First-principles data

LDA gives In6Ga6P9Sb2As [Pm] (remark: doubtful: it includes the strain energy of another functional's geometry) an excess enthalpy over a mechanical mixture of Pmm2 In2Ga2P3As and Pmm2 In2Ga2P3Sb of 2.295 meV per atom.